{"formula": "Sr₃STe₂", "sg": "#164", "xc": "PET-OMat-S (machine-learned potential)", "bulk modulus [GPa]": 36}
{"formula": "Co₉Ni₂Ir", "sg": "#189", "xc": "MACE-MPA-0 (machine-learned potential)", "bulk modulus [GPa]": 215}
{"formula": "Cd₄HgSeTe₄", "sg": "#82", "xc": "DFT-PBEsol", "bulk modulus [GPa]": 43}
{"formula": "Ga₂Al₂BAs₅", "sg": "#160", "xc": "GFN1-xTB (tight binding)", "bulk modulus [GPa]": 74}
{"formula": "AlGaSi₂O₆", "sg": "#157", "xc": "DFT-PBEsol", "bulk modulus [GPa]": 144}
{"formula": "TlGa3Al2N6", "sg": "P3m1", "xc": "SevenNet-0 (machine-learned potential)", "bulk modulus [GPa]": 160}
{"formula": "CaLa₂SbN", "sg": "#123", "xc": "DFT-PBEsol", "bulk modulus [GPa]": 75}
{"formula": "Ta₁₀ZrV", "sg": "#12", "xc": "DFT-PBEsol", "bulk modulus [GPa]": 191}
{"formula": "Cu₂ZnBr₄", "sg": "#111", "xc": "PBEsol+D3(BJ)-ATM", "bulk modulus [GPa]": 34}
{"formula": "ZrCoCuZn", "sg": "#216", "xc": "DFT-HSE06", "bulk modulus [GPa]": 123}
{"formula": "InAl₂P₂Sb", "sg": "#119", "xc": "DFT-PBEsol", "bulk modulus [GPa]": 67}
{"formula": "Ti₃NbAl₄", "sg": "#5", "xc": "DFT-PBEsol", "bulk modulus [GPa]": 125}
{"formula": "Zn₂HfO₄", "sg": "#12", "xc": "MACE-MPA-0 (machine-learned potential)", "bulk modulus [GPa]": 123}
{"formula": "Y₂AgO₂", "sg": "#139", "xc": "DFT-PBEsol", "bulk modulus [GPa]": 84}
{"formula": "MgCd₃S₂Te₂", "sg": "#8", "xc": "DFT-PBEsol", "bulk modulus [GPa]": 48}
{"formula": "AlGaO₂Cl₂", "sg": "#25", "xc": "DFT (LDA)", "bulk modulus [GPa]": 57}